* amorphous InGaZnO4, O vacancy (charge +1; the missing O was bonded to 3 In and 1 Ga; nearest metals In at 2.1 Å, In at 2.2 Å, In at 2.3 Å, Ga at 2.3 Å and Ga at 3.3 Å): LAK on r²SCAN geometries (remark: not checked against measurements; a learned potential made the glass; it may ionize in a larger cell; this form is never the stable one in HSE06) standard deviation of the complete electron paramagnetic resonance line shape from hyperfine coupling to indium, gallium and hydrogen nuclei 196.2 mT, standard deviation of the full EPR spectrum due to In, Ga and H hyperfine splittings excluding the largest-contributing nucleus 85.9 mT, spin participation ratio (as a fraction of a cell of about 170 atoms) 0.082
* a-InGaZnO (In:Ga:Zn = 1:2:1), O vacancy (charge +1; the missing O was bonded to 1 Ga and 3 Zn; nearest metals Zn at 1.8 Å, Zn at 1.8 Å, Zn at 2.1 Å, Ga at 2.7 Å and In at 3.5 Å): LAK on r²SCAN geometries (remark: not checked against measurements; a learned potential made the glass; it may ionize in a larger cell; this form is never the stable one in HSE06) standard deviation of the complete electron paramagnetic resonance line shape from hyperfine coupling to indium, gallium and hydrogen nuclei 18.8 mT, standard deviation of the full EPR spectrum due to In, Ga and H hyperfine splittings excluding the largest-contributing nucleus 14.2 mT, spin participation ratio (as a fraction of a cell of about 170 atoms) 0.062
* a-InGaZnO (In:Ga:Zn = 2:3:1), O vacancy (charge +1; the missing O was bonded to 2 Ga and 1 Zn; nearest metals Ga at 1.8 Å, Zn at 2.1 Å, Ga at 2.2 Å, Zn at 2.8 Å and Ga at 3.2 Å): LAK on r²SCAN geometries (remark: not checked against measurements; a learned potential made the glass; it may ionize in a larger cell; this form is never the stable one in HSE06) standard deviation of the complete electron paramagnetic resonance line shape from hyperfine coupling to indium, gallium and hydrogen nuclei 114.9 mT, standard deviation of the full EPR spectrum due to In, Ga and H hyperfine splittings excluding the largest-contributing nucleus 19.2 mT, spin participation ratio (as a fraction of a cell of about 170 atoms) 0.033
* amorphous In-Ga-Zn oxide (In:Ga:Zn = 10:1:1), O vacancy (charge +1; the missing O was bonded to 3 In and 1 Ga; nearest metals Ga at 1.9 Å, In at 2.3 Å, In at 2.5 Å, In at 2.8 Å and In at 3.5 Å): LAK on r²SCAN geometries (remark: not checked against measurements; a learned potential made the glass; this form is never the stable one in HSE06) standard deviation of the complete electron paramagnetic resonance line shape from hyperfine coupling to indium, gallium and hydrogen nuclei 57.0 mT, standard deviation of the full EPR spectrum due to In, Ga and H hyperfine splittings excluding the largest-contributing nucleus 19.3 mT, spin participation ratio (as a fraction of a cell of about 180 atoms) 0.052
* Ga<sub>2</sub>O<sub>3</sub> in the amorphous state, O vacancy (charge +1; the missing O was bonded to 3 Ga; nearest metals Ga at 1.7 Å, Ga at 1.8 Å, Ga at 2.1 Å, Ga at 3.1 Å and Ga at 3.1 Å): r2SCAN (remark: not checked against measurements; a learned potential made the glass; this form is never the stable one in HSE06) standard deviation of the complete electron paramagnetic resonance line shape from hyperfine coupling to indium, gallium and hydrogen nuclei 98.0 mT, standard deviation of the full EPR spectrum due to In, Ga and H hyperfine splittings excluding the largest-contributing nucleus 14.6 mT, spin participation ratio (as a fraction of a cell of about 180 atoms) 0.035
* amorphous In-Zn oxide (In:Zn = 1:1), interstitial H (charge 0; as H on metal; nearest metals Zn at 1.7 Å, In at 2.1 Å, In at 2.4 Å, In at 3.0 Å and In at 3.3 Å): r2SCAN (remark: not checked against measurements; a learned potential made the glass; the structure isn't a minimum in HSE06; this form is never the stable one in HSE06) standard deviation of the complete electron paramagnetic resonance line shape from hyperfine coupling to indium, gallium and hydrogen nuclei 20.0 mT, standard deviation of the full EPR spectrum due to In, Ga and H hyperfine splittings excluding the largest-contributing nucleus 14.6 mT, spin participation ratio (as a fraction of a cell of about 160 atoms) 0.053
* amorphous Ga-Zn oxide (Ga:Zn = 1:1), O vacancy (charge +1; the missing O was bonded to 2 Ga and 1 Zn; nearest metals Ga at 1.8 Å, Ga at 1.9 Å, Zn at 2.6 Å, Ga at 3.5 Å and Ga at 3.8 Å): LAK on r²SCAN geometries (remark: not checked against measurements; a learned potential made the glass; this form is never the stable one in HSE06) standard deviation of the complete electron paramagnetic resonance line shape from hyperfine coupling to indium, gallium and hydrogen nuclei 55.8 mT, standard deviation of the full EPR spectrum due to In, Ga and H hyperfine splittings excluding the largest-contributing nucleus 25.9 mT, spin participation ratio (as a fraction of a cell of about 160 atoms) 0.052
* amorphous In-Ga-Zn oxide (In:Ga:Zn = 2:1:2), O vacancy (charge +1; the missing O was bonded to 2 In and 2 Zn; nearest metals In at 2.3 Å, In at 2.3 Å, Zn at 2.7 Å, Zn at 3.1 Å and In at 3.7 Å): LAK on r²SCAN geometries (remark: not checked against measurements; a learned potential made the glass; it may ionize in a larger cell; this form is never the stable one in HSE06) standard deviation of the complete electron paramagnetic resonance line shape from hyperfine coupling to indium, gallium and hydrogen nuclei 409.9 mT, standard deviation of the full EPR spectrum due to In, Ga and H hyperfine splittings excluding the largest-contributing nucleus 44.5 mT, spin participation ratio (as a fraction of a cell of about 160 atoms) 0.058
* amorphous ternary oxide containing indium and gallium in a mole ratio of 2 to 1, O vacancy (charge +1): HSE06 on r²SCAN geometries (remark: not checked against measurements; a learned potential made the glass; such forms are almost never the stable ones; most sites may ionize in a larger cell; some sites aren't minima in HSE06) rms width of the whole ESR spectrum from In, Ga and H hyperfine splittings (mean of 15 sites) 215.0 mT, minimum standard deviation of the full EPR spectrum due to In, Ga and H hyperfine coupling among 15 sites 65.9 mT, square root of the second central moment of the full In, Ga and H EPR hyperfine pattern, maximum over 15 sites 453.1 mT, 1σ dispersion across 15 sites of the root-mean-square width of the complete electron paramagnetic resonance spectrum from In, Ga and H hyperfine couplings 116.7 mT
* amorphous In-Ga-Zn oxide (In:Ga:Zn = 1:1:2), O vacancy holding one H (charge 0; with one electron trapped on metals): HSE06 on r²SCAN geometries (remark: not checked against measurements; a learned potential made the glass; such forms are almost never the stable ones; most sites may ionize in a larger cell) rms width of the whole ESR spectrum from In, Ga and H hyperfine splittings (mean of 12 sites) 339.8 mT, minimum standard deviation of the full EPR spectrum due to In, Ga and H hyperfine coupling among 12 sites 19.4 mT, square root of the second central moment of the full In, Ga and H EPR hyperfine pattern, maximum over 12 sites 663.7 mT, 1σ dispersion across 12 sites of the root-mean-square width of the complete electron paramagnetic resonance spectrum from In, Ga and H hyperfine couplings 219.3 mT
* amorphous ternary oxide containing indium and zinc in a mole ratio of 2 to 1, O vacancy (charge +1; the missing O was bonded to 2 In and 2 Zn; nearest metals In at 1.8 Å, Zn at 2.3 Å, Zn at 2.6 Å, In at 2.6 Å and Zn at 3.3 Å): r2SCAN (remark: not checked against measurements; a learned potential made the glass; it may ionize in a larger cell; this form is never the stable one in HSE06) standard deviation of the complete electron paramagnetic resonance line shape from hyperfine coupling to indium, gallium and hydrogen nuclei 422.8 mT, standard deviation of the full EPR spectrum due to In, Ga and H hyperfine splittings excluding the largest-contributing nucleus 15.5 mT, spin participation ratio (as a fraction of a cell of about 170 atoms) 0.044
* a-InGaZnO (In:Ga:Zn = 5:1:6), interstitial H (charge 0; as H on metal; nearest metals Zn at 1.8 Å, Zn at 1.8 Å, In at 2.1 Å, Zn at 2.9 Å and In at 3.5 Å): LAK on r²SCAN geometries (remark: not checked against measurements; a learned potential made the glass; the structure isn't a minimum in HSE06; this form is never the stable one in HSE06) standard deviation of the complete electron paramagnetic resonance line shape from hyperfine coupling to indium, gallium and hydrogen nuclei 16.3 mT, standard deviation of the full EPR spectrum due to In, Ga and H hyperfine splittings excluding the largest-contributing nucleus 12.4 mT, spin participation ratio (as a fraction of a cell of about 160 atoms) 0.065